SnZnCu<sub>2</sub>O<sub>4</sub> (P-3m1, No. 164) by r2SCAN => magnetic moment per atom 0.07 μ_B/atom